Calculated properties

CaAuF5 (P-1), +1% biaxial strain in the (001) plane / DFT-PBEsol / wavenumber of the lowest-lying optical phonon at the Brillouin zone centre (negative if imaginary): 66.26 cm-1 / relative permittivity εr (electronic contribution, averaged over directions): 2.306 / static refractive index n(0) averaged over directions: 1.519
SrMgAsH (No. 156) / revTPSS (remark: doubtful) / effective mass of electrons: 0.32 m_0
TiMo2NbC2 (No. 6) / HISS / computed electronic band gap: 0.00 eV
MgBi2O6 (No. 136), under uniaxial strain of +3% in the [001] direction / DFT-r2SCAN / wavenumber of the lowest-lying optical phonon at the Brillouin zone centre (negative if imaginary): 69.30 cm-1
LiScAuGa (No. 216) / DFT-PBEsol / mh* (harmonic average over directions): 0.381 m_0 / G_VRH: 53.48 GPa / Young's modulus (Voigt–Reuss–Hill average): 136.1 GPa / single-crystal elastic constant C11: 134.3 GPa / single-crystal elastic constant C12: 82.28 GPa
La5AuS8 (I-4) / DFT-HSE06 / computed minimum direct band gap: 2.376 eV
Au2AgZn (Pm) / DFT-HSE06 / ΔHf: -0.11 eV/atom
Al3PAsSb (C222) / MN15-L / computed minimum direct band gap: 1.316 eV